DFT results

Co$_{2}$CuAl$_{2}$ (No. 69)
functional: DFT (PBEsol)
lattice constant a: 3.994 angstrom
unit-cell parameter b: 3.997 angstrom
lattice parameter c: 14.82 angstrom
density ρ: 6.606 g cm⁻³
average distance from each atom to its closest neighbor: 2.462 angstrom
mean Cu–neighbor distance (14 nearest neighbors): 2.705 angstrom

CaHfSiO$_{5}$ (No. 15), Ge$_{\mathrm{Si}}$ center, 1 in every 4 substituted
functional: hybrid DFT (HSE06)
lattice constant a: 6.808 angstrom
unit-cell parameter b: 8.944 angstrom
lattice parameter c: 7.418 angstrom
average distance from the impurity site to the 4 nearest atoms: 1.750 angstrom
relative variation of the volume per atom: 1.213 %

Nb$_{2}$B$_{3}$ (No. 63), Zr$_{\mathrm{Nb}}$ center (7-fold site), x_Zr = 12.5%
functional: DFT (r2SCAN)
lattice constant a: 3.332 angstrom
unit-cell parameter b: 19.63 angstrom
lattice parameter c: 3.136 angstrom
average distance from the impurity site to the 7 nearest atoms: 2.457 angstrom
relative variation of the volume per atom: 1.711 %

Sc3RuPd2 (P4/mmm)
functional: DFT (r2SCAN)
lattice constant a: 3.251 angstrom
lattice parameter c: 9.865 angstrom
density ρ: 7.148 g cm⁻³
average distance from each atom to its closest neighbor: 2.796 angstrom
minimum atomic pair distance r$_{min}$: 2.765 angstrom

Ga$_{3}$AlP$_{2}$As$_{2}$ (No. 35), O$_{\mathrm{P}}$ center, 1 in every 8 substituted
functional: DFT (r2SCAN)
lattice constant a: 7.768 angstrom
unit-cell parameter b: 7.893 angstrom
lattice parameter c: 5.513 angstrom
average distance from the impurity site to the 4 nearest atoms: 2.244 angstrom
relative variation of the volume per atom: -1.845 %

monoclinic gallium(III) selenide, Ca$_{\mathrm{Ga}}$ center (site 2 of 2), 1 in every 20 substituted
functional: hybrid DFT (HSE06)
lattice constant a: 6.814 angstrom
unit-cell parameter b: 11.95 angstrom
lattice parameter c: 6.698 angstrom
average distance from the impurity site to the 4 nearest atoms: 2.815 angstrom
relative variation of the volume per atom: 1.912 %

Ba$_{2}$CuO$_{3}$ (No. 71)
functional: DFT (r2SCAN)
lattice constant a: 3.801 angstrom
unit-cell parameter b: 4.117 angstrom
lattice parameter c: 13.05 angstrom

tin ditelluride (No. 12)
functional: rVV10
lattice constant a: 7.710 angstrom
unit-cell parameter b: 4.454 angstrom
lattice parameter c: 5.735 angstrom